- the gas-phase protolysis AlCl3 + N2H4 → Al(NH2NH)Cl2 + HCl: r²SCAN-D4//ωB97X-D3(BJ) enthalpy change from reactants to products at 298 K 37.5 kJ mol⁻¹
- gas-phase oxidative addition Rh(EtCp)(CO) + H2 → RhH2(EtCp)(CO): PBE0-D3(BJ)//ωB97X-D3(BJ) (remark: the same calculation in ωB97M-V missed its lab check on transition metals' reaction enthalpies) enthalpy change from reactants to products at 298 K -155.8 kJ mol⁻¹
- gas-phase reaction cod → cyclo[CH2CHCHCH2CHCHCHCH] + H2, cod: 1,5-cyclooctadiene: ωB97M(2)//PBE0-D3(BJ) (remark: not checked against measurements) molar enthalpy of reaction at 298 K 110.2 kJ mol⁻¹
- Pt(CH3)2(CO) + NH3 → PtH(CH3)2(NH2)(CO) (gas phase, oxidative addition): PBE0-D3(BJ)//ωB97X-D3(BJ) (remark: the same calculation in ωB97M-V missed its lab check on transition metals' reaction enthalpies; a species has a lower, rearranged form) enthalpy change from reactants to products at 298 K 46.7 kJ mol⁻¹
- the gas-phase reaction CHF3 → CF2 + HF: RPBE//PBE0-D3(BJ) (remark: not checked against measurements) molar enthalpy of reaction at 298 K 209.7 kJ mol⁻¹
- gas-phase reaction SiH3(NHiPr) → SiH3(NH2) + propene: CCSD(T)//PBE0-D3(BJ) (remark: not checked against measurements) reaction enthalpy change, ΔH_rxn (298 K) 63.9 kJ mol⁻¹
- YCl3 + BH3 → YHCl2 + BH2Cl (gas-phase ligand exchange): CCSD(T)//ωB97X-D3(BJ) (remark: not checked against measurements) enthalpy change from reactants to products at 298 K 136.4 kJ mol⁻¹
- the gas-phase reaction CH3CH(CH3)NCHCHNC(CH2)CH3 → CH3CHNCHCHNC(CH2)CH3 + CH3: ωB97M-V//PBE0-D3(BJ) molar enthalpy of reaction at 298 K 295.9 kJ mol⁻¹